DFT results

We ran vdW-DF-C09 on Ag2ZnSiTe4 (I-4) and found that its K<sub>0</sub> is 55 GPa.